crystal  system  theory  remark  result
clean Mo(110)  band of the symmetric Mo-O stretch of O bonded to C and two Mo (mixed with the Mo-C stretch of C bonded to Co, three Mo and O; one mode per cell) at the reacting site after the step CoCp(CO)2 → Co(C5H5)(CO)* + CO*, 1.1 nm² surface cell  rev-vdW-DF2  the product may have lower forms  bond length averaged over the stretching bonds 2.190 Å
OH-terminated α-cristobalite SiO2(101) with 4.9 single Si-OH groups per nm²  band of the O-H stretch of weakly hydrogen-bonded OH bonded to Si (one mode per cell) at the reacting site after the step O-SiMe3* + GaMe3 → O-GaMe2* + SiMe4 (earlier: SiMe3(NMe2) binds at O-H and loses NMe2 as HNMe2), 1.6 nm² surface cell  r2SCAN+rVV10  the product may have lower forms  bond length averaged over the stretching bonds 0.971 Å; Cartesian interatomic force constant along the bond 45.9 eV/Å²; H···O hydrogen bond distance 2.24 Å
amorphous InGaZnO4 with 6.9 OH/nm²  band of the Ga-O stretch of OH bonded to Ga (one mode per cell) at the reacting site after the step O-Si(SiCl3)Cl2* + H2O → O-Si(SiCl3)Cl(OH)* + HCl (earlier: Si2Cl6 binds at O-H and loses Cl as HCl; SiCl3 = trichlorosilyl), 1.2 nm² surface cell  rev-vdW-DF2  one small patch, and a learned potential made the glass; the product may have lower forms  bond length averaged over the stretching bonds 1.861 Å
otherwise H-covered Si(110)  band of the Ge-Si stretch of SiH2 bonded to Cl and Ge (one mode per cell) at the reacting site after the step SiH2Cl2(g) → SiH2Cl* + Cl* (at two bonded surface atoms (bare Si and bare Ge)), 1.3 nm² cell  rev-vdW-DF2  the product may have lower forms  bond length averaged over the stretching bonds 2.416 Å
hydroxylated α-Al2O3(0001), with 15.3 bridging OH per nm²  band of the O-H stretch of hydrogen-bonded OH bonded to two Al (2 modes per cell) at the reacting site after the step O-SiMe3* + TiCl4 → O-TiCl3* + SiMe3Cl (earlier: SiMe3(NMe2) binds at O-H and loses NMe2 as HNMe2), 1.4 nm² cell  DFT-PBEsol  the product may have lower forms  bond length averaged over the stretching bonds 0.979 Å
bare (10-10) surface of AlN  band of the antisymmetric N-C stretch of CH3 bonded to N (mixed with the rock of CH3 bonded to N; the 3rd highest in wavenumber of 3 such; 2 modes per cell) at the reacting site after the step Hf(NMe2)4 → Hf(NMe2)3* + NMe2*, 0.9 nm² surface cell  r2SCAN+rVV10  the product may have lower forms  bond length averaged over the stretching bonds 1.474 Å; Cartesian interatomic force constant along the bond 17.8 eV/Å²; portion of the band attributable to the stated motion 51 %
clean Ru(0001)  band of the Co-C stretch of CH bonded to two C and Co (mixed with the skeletal bend at CH bonded to two C and Co; one mode per cell) at the reacting site after the step CoCp(CO)2 → Co(C5H5)(CO)* + CO*, 1.0 nm² surface cell  DFT-PBEsol  the product may have lower forms  bond length averaged over the stretching bonds 2.066 Å
fluorinated rutile SnO2(110), with 4.7 terminal F and 4.7 bridging F per nm²  band of the symmetric Sn-F stretch of F bonded to two Sn (6 modes per cell), 1.3 nm² surface cell  r2SCAN+rVV10  -  bond length averaged over the stretching bonds 2.086 Å; Cartesian interatomic force constant along the bond 7.1 eV/Å²
Ir(111), with a quarter layer of O in fcc hollows (2×2)  band of the C-C stretch of CH bonded to two C and Ru (mixed with the bend of CH bonded to two C and Ru; the 2nd highest in wavenumber of 4 such; 5 modes per cell) at the reacting site after the step Ru(EtCp)2 → C14H17Ru* + H* (Ru(EtCp)2 dissociates at a C-H bond of an ethyl's CH3), 1.0 nm² cell  DFT-PBEsol  the product may have lower forms  bond length averaged over the stretching bonds 1.434 Å
OH-covered monoclinic HfO2(-111) (2.3 terminal OH nm⁻², 2.3 bridging OH nm⁻²)  band of the O-H stretch of hydrogen-bonded OH bonded to three Hf (one mode per cell) at the reacting site after the step O-H* + O-MoO2Cl* → (O)2MoO2* + HCl (earlier: MoO2Cl2 binds at O-H and loses Cl as HCl), 1.3 nm² surface cell  DFT-PBEsol  other bonds also changed, which the equation doesn't show; the product may have lower forms  bond length averaged over the stretching bonds 0.991 Å
clean Cu(110)  band of the symmetric N-C stretch of CH3 bonded to N (one mode per cell) at the reacting site after the step SiMe3(NMe2) → SiMe3* + NMe2*, 1.1 nm² surface cell  r2SCAN+rVV10  the product may have lower forms  bond length averaged over the stretching bonds 1.462 Å; Cartesian interatomic force constant along the bond 18.6 eV/Å²
clean Rh(111)  band of the symmetric C-H stretch of CH3 bonded to Al and Rh (one mode per cell) at the reacting site after the step AlMe3 → AlMe2* + Me*, 1.0 nm² surface cell  rev-vdW-DF2  the product may have lower forms  bond length averaged over the stretching bonds 1.107 Å
θ-TaN(0001), with a full layer of NH in the places of the next N  band of the antisymmetric Ta-N stretch of NH bonded to three Ta (mixed with the skeletal bend at NH bonded to three Ta; the higher in wavenumber of 2 such; 7 modes per cell), 0.9 nm² surface cell  r2SCAN+rVV10  an idealized termination  bond length averaged over the stretching bonds 2.094 Å; Cartesian interatomic force constant along the bond 8.3 eV/Å²
bare Co(0001)  band of the symmetric Co-O stretch of O bonded to three Co and Mo (mixed with the Mo-O stretch of O bonded to three Co and Mo; one mode per cell) at the reacting site after the step MoOCl4 → MoOCl3* + Cl*, 0.8 nm² cell  r2SCAN+rVV10  the product may have lower forms  bond length averaged over the stretching bonds 2.035 Å; Cartesian interatomic force constant along the bond 3.3 eV/Å²; portion of the band attributable to the stated motion 73 %
β-phase Si3N4 (0001) surface with areal densities of 6.0 OH/nm² and 6.0 NH/nm²  band of the antisymmetric C-H stretch of CH3 bonded to N (the lower in wavenumber of 2 such; 9 modes per cell) at the reacting site after the step O-H* + Hf(NMe2)4 → O-Hf(NMe2)3* + HNMe2, 1.5 nm² surface cell  r2SCAN+rVV10  the product may have lower forms  bond length averaged over the stretching bonds 1.099 Å; Cartesian interatomic force constant along the bond 27.9 eV/Å²
(-111)-oriented monoclinic ZrO2 with a bare surface  band of the antisymmetric Zr-O stretch of O bonded to Hf and three Zr (mixed with the Zr-O stretch of O bonded to Hf and two Zr; one mode per cell) at the reacting site after the step HfCl3* → HfCl2* + Cl* (earlier: HfCl4 dissociates at its bond to Cl), 1.3 nm² surface cell  rev-vdW-DF2  the product may have lower forms  bond length averaged over the stretching bonds 2.348 Å